When Zr on Al's site in alpha-Al2O3 in R-3c (charge -1, spin 1, about C3 symmetry, nucleus: Al with 6 O at 1.84 to 1.97 Å, 4.76 Å from the atom with the most spin, mean of 3 alike) is calculated with PBEsol on HSE06 geometries (remark: the isotropic part lacks core polarization), the ²⁷Al Fermi contact coupling A_iso is 5.70 MHz and the ²⁷Al anisotropic hyperfine constant b (A∥ = a + 2b) is 0.26 MHz.

We ran PBEsol on HSE06 geometries on a C-for-N substitution in AlN (aluminium nitride) (charge 0, spin 1/2, about Cs symmetry, nucleus: Al with 4 N at 1.89 to 1.91 Å, 2.98 Å from the atom with the most spin) (remark: the isotropic part lacks core polarization) and found that its ²⁷Al Fermi contact coupling A_iso is 6.24 MHz and its ²⁷Al anisotropic hyperfine constant b (A∥ = a + 2b) is 0.43 MHz.